First-principles data

PBE predicts that a nanosheet of In<sub>2</sub>Ga<sub>2</sub>Te<sub>2</sub>SeS has an E<sub>f</sub> of -0.44 eV atom⁻¹.
PBEsol gives a (110)-oriented surface of zinc blende scandium nitride (6.8 Å film) a calculated lowest direct bandgap of 1.800 eV. In the lab, bulk ScN (rock-salt, Fm-3m) shows a smallest direct gap of 2.1 eV.
PET-OMat-S (machine-learned potential) gives NiSnSb2 (R3m) an incompressibility of 51 GPa.
PBE predicts that a (100)-oriented surface of tetragonal IrCoNiSi<sub>6</sub> (I4mm, no. 107) (3.8 Å film) has a DOS within ~0.2 eV of E<sub>F</sub> of 0.405 states/eV per atom.
HSE06 predicts that a S-on-F substitution (site 2 of 4) in tetragonal CsAs<sub>4</sub>F<sub>13</sub> (I-4, no. 82) (1 in 26) has a calculated largest gap near E<sub>F</sub> of 3.021 eV, a calculated occupied-unoccupied gap of 2.054 eV, a net spin magnetic moment per cell of 1 Bohr magnetons and a max. atomic spin moment m<sub>s</sub> of 0.336 Bohr magnetons.
PBEsol gives a Cr-on-Fe substitution in orthorhombic iron monoboride (Cmcm, no. 63) (8.33% Cr) a unit cell dimension a of 2.857 Å, a unit-cell edge length b of 7.456 Å, a c-axis length of 2.939 Å, an average distance from the dopant site to its 7 nearest neighbors of 2.138 Å and a change in average atomic volume of 0.995 %.
PBEsol gives a (10-10) film of NaHg2 (about 14 Å thick, with In for the outermost Hg) a calculated electronic band gap of 0.00 eV.
PBE+D3(BJ) gives a (11-20)-oriented surface of trigonal Al<sub>2</sub>NP (P3m1, no. 156) (6.9 Å film) an IP of 5.17 eV.
LDA gives a (110)-oriented surface of cubic MnZn (Pm-3m, no. 221) (4.2 Å film) (remark: not the ground state) a vacuum work function of 4.03 eV.
PBE+D3(BJ) predicts that a nanosheet of monoclinic TaMoS<sub>4</sub> (Pm, no. 6) (1 layer) has an average nearest-neighbor distance of 2.426 Å, a vertical distance between the top and bottom atoms of 3.131 Å, a unit cell dimension a of 3.246 Å and a unit-cell edge length b of 5.627 Å.
PET-OMat-S (machine-learned potential) predicts that TaNb2C3 (P-3m1) (remark: without LO-TO splitting) has a highest Γ-point phonon frequency of 620 cm^-1.
PET-MAD-S 1.6 (machine-learned potential) predicts that Pb substituting for Sn in SnSiC2 (I-42d) (1 in 8) has a substitution energy E<sub>sub</sub> of 1.68 eV.